| Crystal | System | Functional | Remark | Oxygen-17 quadrupolar coupling C_Q [MHz] | Asymmetry ηQ of the quadrupole coupling tensor |
|---|---|---|---|---|---|
| InGaZnO4 (amorphous, low density, 4.75 g/cm³) | O atom (bonded to 3 In; 3.19 Å from the defect) at interstitial H (charge -1; as a hydroxyl; nearest metals In at 2.7 Å, In at 2.8 Å, In at 2.8 Å, Ga at 2.8 Å and Ga at 2.9 Å) | r2SCAN | such values missed their lab check; a learned potential made the glass; it may ionize in a larger cell; metals trap two of the electrons, and in HSE06 such forms are almost never as stable as charge +1; includes a lasting rearrangement of the glass | 5.40 | 0.69 |